DFT results

With r2SCAN meta-GGA, we obtain for Zr as a dilute alloying solute in tungsten (Im-3m, no. 229) a ΔH$_{sol}$(Zr on W site) of 0.20 eV, an E$_{sol}$(Zr_W) at the solubility limit of 0.60 eV, a volume change per Zr atom substituting for W of 4.1 Å3 and a Zr–vacancy binding energy for Zr on the W site of 0.23 eV.